Simulation summary

r²SCAN+rVV10 run on perovskite BaZrO3 supercell of 8 formula units with 1 Zr replaced by In and another 1 by Nb, space group P-1, lowest-energy configuration sampled, fully relaxed at zero pressure (remark: not checked against measurements; its symmetry isn't settled) finished: average bond length at the Ba sites = 2.956 Å, minimum bond length around Ba = 2.902 Å, Ba-site ECoN = 11.9, maximum displacement d_max of Ba from its ideal site = 0.04 Å, average bond length at the Zr sites = 2.094 Å, minimum bond length around Zr = 2.058 Å
r²SCAN+rVV10 run on C-alloyed BaZrO3 perovskite with 1 C on the Zr sublattice per 8 formula units, unstressed R3m structure (remark: not checked against measurements; its symmetry isn't settled) finished: average bond length at the Ba sites = 2.951 Å, minimum bond length around Ba = 2.763 Å, Ba-site ECoN = 11.5, maximum displacement d_max of Ba from its ideal site = 0.36 Å, average bond length at the Zr sites = 2.077 Å, minimum bond length around Zr = 1.894 Å
r²SCAN+rVV10 run on rock-salt CaO with 4 Ba for Ca in 16 formula units, one quasi-random cell, stress-free, space group P1 (remark: not checked against measurements) finished: average bond length at the Ba sites = 2.624 Å, minimum bond length around Ba = 2.497 Å, Ba-site ECoN = 5.8, maximum displacement d_max of Ba from its ideal site = 0.18 Å, average bond length at the Ca sites = 2.421 Å, minimum bond length around Ca = 2.289 Å